Computed values

Crystal & Symmetry & Case & Functional & Remark & Mean electron effective mass [electron masses] & lab value \\
\hline
BaSrRhH5 & Imm2 & +2.4% uniaxial strain along [100], other dimensions held & MS2 & - & 0.74 & - \\
MgSn2O3 & Pmn2_1, No. 31 & -1% biaxial strain in the (001) plane & DFT-r2SCAN & - & 0.45 & - \\
C8H12N4 & P-1, No. 2 & -2.4% uniaxial strain along [001] & rVV10 & - & 3.15 & - \\
dolomite (MgCaC2O6) & - & +0.8% uniaxial strain along [11-20] & DFT-HSE06 & - & 1.56 & - \\
LuClAt2 & R3m, No. 160 & - & HSE06+D3 & - & 0.33 & - \\
CaCu2GeS2Se2 & C2, No. 5 & - & DFT-r2SCAN & - & 0.22 & - \\
AlAsO4 & C222_1, No. 20 & - & DFT-PBEsol & - & 0.55 & - \\
Al3Ga4Sb3As4 & Imm2, No. 44 & - & DFT-r2SCAN & - & 0.08 & - \\
HfPb2S4 & Pbam, No. 55 & - & GLLB-SC & doubtful & 0.62 & - \\
C5H12Cl2N4OZn & P-1 & - & DFT (LDA) & - & 2.86 & - \\
TiZrSrBaO6 & F-43m, No. 216 & +3% uniaxial strain along [001] & DFT-PBEsol & - & 0.60 & - \\
NaBaTiBiO6 & F-43m & - & mBJ & - & 0.33 & - \\
C2H4N4 & Cc & - & MGGAC & doubtful & 8.89 & - \\
TlGaTe2 & Ama2 & on the lattice of CsGaTe2 & DFT-r2SCAN & - & 0.54 & - \\
Li2Si3O7 & Pbcm, No. 57 & +0.8% uniaxial strain along [100] & r²SCAN+rVV10 & - & 0.54 & - \\
rutile SnO2 & P4_2/mnm, No. 136 & - & GLLB-SC & - & 0.25 & electron mass 0.24 m_e (rutile) \\
LaCr2AlO6 & R3 & - & DFT-PBEsol & not the ground state & 1.74 & - \\
CdCoC4N4Se4 & I-4 & - & DFT-r2SCAN & - & 1.98 & - \\
dimorphite (As4S3) & Pnma, No. 62 & at 1 GPa & N12 & - & 0.96 & - \\
KCNS & Pbcm & - & DFT-PBEsol & doubtful: the result may have an error that comes from the set-up or the analysis & 0.92 & - \\
In3LiSb2Te2 & P-4m2, No. 115 & - & SCAN+rVV10 & - & 0.05 & - \\
NaKCsAs & P-3m1, No. 164 & - & DFT (LDA) & - & 0.14 & - \\
tetragonal WSrO4 & - & -3% uniaxial strain along [110] & AK13 & doubtful & 4.33 & - \\
Mo2Ag2O7 & P-1, No. 2 & +1% biaxial strain in the (100) plane & DFT-r2SCAN & - & 1.98 & - \\
B2Al5As4P3 & R3m, No. 160 & - & DFT-r2SCAN & - & 0.19 & - \\
W3Se2Te4 & P3m1, No. 156 & - & SCAN & - & 0.40 & - \\
Y2Si2O7 & P21/m & +4.5% shear strain between [001] and [010] & DFT-PBEsol & - & 0.47 & - \\
CsCuZnSe2 & Cmme & - & r²SCAN+D4 & - & 0.40 & - \\
Hf3Ca4O10 & I4/mmm, No. 139 & on the lattice of Sr4Hf3O10 & MGGAC & - & 0.56 & - \\
C8H18N4O6 & P2_1/c, No. 14 & at 0.5 GPa & r²SCAN+D3(BJ) & doubtful & 4.43 & - \\
α-CdP2 & - & +2% biaxial strain in the (100) plane & optB88-vdW & - & 0.56 & - \\
Ga2Te2ClBr & Cm, No. 8 & - & vdW-DF-cx & - & 0.41 & - \\